Calculated properties

With r2SCAN+rVV10, we obtain for Cs₃K₂CuP₂ (R-3m, rhombohedral) an electron effective mass for density of states calculations of 0.91 m_0, an effective density of states in the conduction band at 300 K of 2.2e+19 cm^-3, an energy difference between the first and second conduction bands of 0.00 eV, an effective hole mass of 1.7 m_0, a DOS effective mass m*_DOS (holes) of 7.4 m_0 and an effective density of states for holes at T = 300 K of 5.1e+20 cm^-3. With r2SCAN+U, we obtain for Na6Mn2V4O15 (P2/c) an electron effective mass for density of states calculations of 7.9 m_0, an effective density of states in the conduction band at 300 K of 5.5e+20 cm^-3, a separation between the lowest conduction band and the next one of the same spin of 0.00 eV, an energy separation to the opposite-spin conduction band minimum of 0.07 eV, an effective hole mass of 5.7 m_0 and a DOS effective mass m*_DOS (holes) of 7.7 m_0. Calculations on C₁₅H₁₅F₂NO₃ (P-1, triclinic) with r2SCAN+rVV10 yield an electron effective mass for density of states calculations of 9.6 m_0, an effective density of states in the conduction band at 300 K of 7.5e+20 cm^-3, an energy difference between the first and second conduction bands of 0.08 eV, a DOS effective mass m*_DOS (holes) of 14 m_0, an effective density of states for holes at T = 300 K of 1.3e+21 cm^-3 and an energy separation between the two highest valence bands of 0.09 eV. With r2SCAN, we obtain for La₆MgSn₂S₁₄ (P3, trigonal) an electron effective mass for density of states calculations of 4.8 m_0, an effective density of states in the conduction band at 300 K of 2.6e+20 cm^-3, an energy difference between the first and second conduction bands of 0.08 eV, an effective hole mass of 0.85 m_0, a DOS effective mass m*_DOS (holes) of 0.99 m_0 and an effective density of states for holes at T = 300 K of 2.5e+19 cm^-3. Calculations on CsNaAg2Se2 (P-3m1) with r2SCAN+rVV10 yield an electron effective mass for density of states calculations of 0.13 m_0, an effective density of states in the conduction band at 300 K of 1.1e+18 cm^-3, an energy difference between the first and second conduction bands of 0.83 eV, an effective hole mass of 0.47 m_0, a DOS effective mass m*_DOS (holes) of 1.2 m_0 and an effective density of states for holes at T = 300 K of 3.2e+19 cm^-3. Calculations on Li₂CuBr₂Cl (Cmc2₁, orthorhombic) with r2SCAN yield an electron effective mass for density of states calculations of 0.40 m_0, an effective density of states in the conduction band at 300 K of 6.3e+18 cm^-3, an energy difference between the first and second conduction bands of 1.86 eV, an effective hole mass of 8.7 m_0, a DOS effective mass m*_DOS (holes) of 13 m_0 and an effective density of states for holes at T = 300 K of 1.2e+21 cm^-3. With r2SCAN, we obtain for alpha-BeH2 (Ibam) an electron effective mass for density of states calculations of 0.79 m_0, an effective density of states in the conduction band at 300 K of 1.7e+19 cm^-3, an energy difference between the first and second conduction bands of 0.78 eV, an effective hole mass of 1.3 m_0, a DOS effective mass m*_DOS (holes) of 2.2 m_0 and an effective density of states for holes at T = 300 K of 8.3e+19 cm^-3. Calculations on Sn2P2S6 (C2/m) with r2SCAN+rVV10 yield an electron effective mass for density of states calculations of 0.77 m_0, an effective density of states in the conduction band at 300 K of 1.7e+19 cm^-3, an energy difference between the first and second conduction bands of 0.84 eV, an effective hole mass of 0.66 m_0, a DOS effective mass m*_DOS (holes) of 1.5 m_0 and an effective density of states for holes at T = 300 K of 4.4e+19 cm^-3. With r2SCAN+rVV10, we obtain for GaBr₂F (Pnna, orthorhombic) an electron effective mass for density of states calculations of 0.50 m_0, an effective density of states in the conduction band at 300 K of 8.8e+18 cm^-3, an energy difference between the first and second conduction bands of 0.22 eV, an effective hole mass of 2.6 m_0, a DOS effective mass m*_DOS (holes) of 3.0 m_0 and an effective density of states for holes at T = 300 K of 1.3e+20 cm^-3. With r2SCAN, we obtain for LaGdHf₂O₇ (Imma, orthorhombic) an electron effective mass for density of states calculations of 11 m_0, an effective density of states in the conduction band at 300 K of 9.3e+20 cm^-3, a separation between the lowest conduction band and the next one of the same spin of 0.00 eV, an effective hole mass of 1.6 m_0, a DOS effective mass m*_DOS (holes) of 2.7 m_0 and an effective density of states for holes at T = 300 K of 1.1e+20 cm^-3. Calculations on KPbBiBr6 (P-31c) with r2SCAN+rVV10 yield an electron effective mass for density of states calculations of 0.71 m_0, an effective density of states in the conduction band at 300 K of 1.5e+19 cm^-3, an energy difference between the first and second conduction bands of 0.12 eV, an effective hole mass of 5.1 m_0, a DOS effective mass m*_DOS (holes) of 6.1 m_0 and an effective density of states for holes at T = 300 K of 3.8e+20 cm^-3. Calculations on Sr(OH)F (Pmn21) with r2SCAN yield an electron effective mass for density of states calculations of 0.51 m_0, an effective density of states in the conduction band at 300 K of 9.1e+18 cm^-3, an energy difference between the first and second conduction bands of 1.97 eV, an effective hole mass of 13 m_0, a DOS effective mass m*_DOS (holes) of 19 m_0 and an effective density of states for holes at T = 300 K of 2e+21 cm^-3.